DFT results

GaMoO4 (I41md)
functional: r²SCAN+U
rms displacement at 298 K (Ga, c): 0.056 Å
rms displacement at 298 K (Ga, perpendicular to c): 0.064 Å
rms displacement at 298 K (Mo, c): 0.053 Å
rms displacement at 298 K (Mo, perpendicular to c): 0.054 Å
rms displacement at 298 K (O, c): 0.066 Å
rms displacement at 298 K (O, perpendicular to c): 0.072 Å

lithium tetrafluoroaurate (No. 15)
functional: r²SCAN
rms displacement at 298 K (F, a): 0.132 Å
rms displacement at 298 K (F, b): 0.147 Å
rms displacement at 298 K (F, c): 0.136 Å

BiAsO4 (P21/c)
functional: r²SCAN
rms displacement at 298 K (Bi, a): 0.090 Å
rms displacement at 298 K (Bi, b): 0.093 Å
rms displacement at 298 K (Bi, c): 0.099 Å
rms displacement at 298 K (As, a): 0.068 Å
rms displacement at 298 K (As, b): 0.077 Å
rms displacement at 298 K (As, c): 0.073 Å

nickel pyrovanadate (No. 14)
functional: r²SCAN+U
rms displacement at 298 K (Ni, a): 0.071 Å
rms displacement at 298 K (Ni, b): 0.070 Å
rms displacement at 298 K (Ni, c): 0.069 Å
rms displacement at 298 K (V, a): 0.066 Å
rms displacement at 298 K (V, b): 0.062 Å
rms displacement at 298 K (V, c): 0.067 Å

AgInGeSe₄ (No. 82)
functional: r²SCAN+rVV10
rms displacement at 298 K (Ag, c): 0.162 Å
rms displacement at 298 K (Ag, perpendicular to c): 0.153 Å
rms displacement at 298 K (In, c): 0.116 Å
rms displacement at 298 K (In, perpendicular to c): 0.123 Å
rms displacement at 298 K (Ge, c): 0.104 Å
rms displacement at 298 K (Ge, perpendicular to c): 0.105 Å

RbGd₂CuS₄ (No. 63)
functional: r²SCAN
rms displacement at 298 K (Rb, a): 0.110 Å
rms displacement at 298 K (Rb, b): 0.107 Å
rms displacement at 298 K (Rb, c): 0.140 Å
rms displacement at 298 K (Gd, a): 0.080 Å
rms displacement at 298 K (Gd, b): 0.088 Å
rms displacement at 298 K (Gd, c): 0.086 Å

Ag₃In₂(PO₄)₃ (No. 15)
functional: r²SCAN
rms displacement at 298 K (P, a): 0.083 Å
rms displacement at 298 K (P, b): 0.075 Å
rms displacement at 298 K (P, c): 0.073 Å
rms displacement at 298 K (O, a): 0.105 Å
rms displacement at 298 K (O, b): 0.106 Å
rms displacement at 298 K (O, c): 0.104 Å

Ba₂Co(SeO₃)₂Cl₂ (No. 58)
functional: r²SCAN+U
rms displacement at 298 K (Se, a): 0.100 Å
rms displacement at 298 K (Se, b): 0.094 Å
rms displacement at 298 K (Se, c): 0.085 Å
rms displacement at 298 K (Cl, a): 0.119 Å
rms displacement at 298 K (Cl, b): 0.132 Å
rms displacement at 298 K (Cl, c): 0.122 Å

AgIn₄SbSe₈ (No. 160)
functional: r²SCAN+rVV10
rms displacement at 298 K (Se, c): 0.134 Å
rms displacement at 298 K (Se, perpendicular to c): 0.127 Å

HoCr₂Si₂ (No. 139)
functional: r²SCAN
rms displacement at 298 K (Ho, c): 0.071 Å
rms displacement at 298 K (Ho, perpendicular to c): 0.067 Å
rms displacement at 298 K (Cr, c): 0.063 Å
rms displacement at 298 K (Cr, perpendicular to c): 0.076 Å
rms displacement at 298 K (Si, c): 0.071 Å
rms displacement at 298 K (Si, perpendicular to c): 0.074 Å

RbDyZnTe₃ (No. 63)
functional: r²SCAN+rVV10
rms displacement at 298 K (Rb, a): 0.139 Å
rms displacement at 298 K (Rb, b): 0.146 Å
rms displacement at 298 K (Rb, c): 0.201 Å
rms displacement at 298 K (Dy, a): 0.101 Å
rms displacement at 298 K (Dy, b): 0.135 Å
rms displacement at 298 K (Dy, c): 0.108 Å

BaCaTe₂ (No. 166)
functional: r²SCAN+rVV10
rms displacement at 298 K (Ba, c): 0.113 Å
rms displacement at 298 K (Ba, perpendicular to c): 0.109 Å
rms displacement at 298 K (Ca, c): 0.111 Å
rms displacement at 298 K (Ca, perpendicular to c): 0.117 Å
rms displacement at 298 K (Te, c): 0.107 Å
rms displacement at 298 K (Te, perpendicular to c): 0.108 Å

CsCoCl₃·2H₂O (No. 54)
functional: r²SCAN+U
rms displacement at 298 K (Cl, a): 0.130 Å
rms displacement at 298 K (Cl, b): 0.164 Å
rms displacement at 298 K (Cl, c): 0.140 Å

EuBr2 (P4/n)
functional: r²SCAN+rVV10
rms displacement at 298 K (Eu, c): 0.126 Å
rms displacement at 298 K (Eu, perpendicular to c): 0.123 Å
rms displacement at 298 K (Br, c): 0.134 Å
rms displacement at 298 K (Br, perpendicular to c): 0.128 Å

BZBP (No. 31)
functional: r²SCAN
rms displacement at 298 K (O, a): 0.088 Å
rms displacement at 298 K (O, b): 0.095 Å
rms displacement at 298 K (O, c): 0.097 Å

hexagonal samarium phosphate
functional: r²SCAN
rms displacement at 298 K (Sm, c): 0.066 Å
rms displacement at 298 K (Sm, perpendicular to c): 0.076 Å
rms displacement at 298 K (P, c): 0.060 Å
rms displacement at 298 K (P, perpendicular to c): 0.082 Å
rms displacement at 298 K (O, c): 0.083 Å
rms displacement at 298 K (O, perpendicular to c): 0.104 Å

aluminum oxide (No. 12)
functional: r²SCAN
rms displacement at 298 K (Al, a): 0.073 Å
rms displacement at 298 K (Al, b): 0.061 Å
rms displacement at 298 K (Al, c): 0.073 Å
rms displacement at 298 K (O, a): 0.079 Å
rms displacement at 298 K (O, b): 0.076 Å
rms displacement at 298 K (O, c): 0.077 Å

cubanite (CuFe₂S₃)
functional: r²SCAN
rms displacement at 298 K (Cu, a): 0.115 Å
rms displacement at 298 K (Cu, b): 0.125 Å
rms displacement at 298 K (Cu, c): 0.121 Å
rms displacement at 298 K (Fe, a): 0.104 Å
rms displacement at 298 K (Fe, b): 0.100 Å
rms displacement at 298 K (Fe, c): 0.098 Å

AgZnF₃ (No. 148)
functional: r²SCAN
rms displacement at 298 K (Ag, c): 0.138 Å
rms displacement at 298 K (Ag, perpendicular to c): 0.162 Å
rms displacement at 298 K (Zn, c): 0.139 Å
rms displacement at 298 K (Zn, perpendicular to c): 0.120 Å
rms displacement at 298 K (F, c): 0.158 Å
rms displacement at 298 K (F, perpendicular to c): 0.148 Å

FeGe(BO3)2 (P-1)
functional: r²SCAN+U
rms displacement at 298 K (B, a): 0.060 Å
rms displacement at 298 K (B, b): 0.061 Å
rms displacement at 298 K (B, c): 0.070 Å
rms displacement at 298 K (O, a): 0.063 Å
rms displacement at 298 K (O, b): 0.064 Å
rms displacement at 298 K (O, c): 0.076 Å

BiAsO₃ (No. 14)
functional: r²SCAN+rVV10
rms displacement at 298 K (O, a): 0.111 Å
rms displacement at 298 K (O, b): 0.134 Å
rms displacement at 298 K (O, c): 0.101 Å

Ca₂YNbO₆ (No. 14)
functional: r²SCAN
rms displacement at 298 K (Nb, a): 0.060 Å
rms displacement at 298 K (Nb, b): 0.058 Å
rms displacement at 298 K (Nb, c): 0.059 Å
rms displacement at 298 K (O, a): 0.088 Å
rms displacement at 298 K (O, b): 0.087 Å
rms displacement at 298 K (O, c): 0.091 Å

BaIrIn₄ (No. 51)
functional: r²SCAN
rms displacement at 298 K (Ba, a): 0.124 Å
rms displacement at 298 K (Ba, b): 0.096 Å
rms displacement at 298 K (Ba, c): 0.096 Å
rms displacement at 298 K (Ir, a): 0.078 Å
rms displacement at 298 K (Ir, b): 0.083 Å
rms displacement at 298 K (Ir, c): 0.089 Å

Ba3Al2Ge2 (Immm)
functional: r²SCAN
rms displacement at 298 K (Ba, a): 0.112 Å
rms displacement at 298 K (Ba, b): 0.109 Å
rms displacement at 298 K (Ba, c): 0.114 Å
rms displacement at 298 K (Al, a): 0.098 Å
rms displacement at 298 K (Al, b): 0.123 Å
rms displacement at 298 K (Al, c): 0.099 Å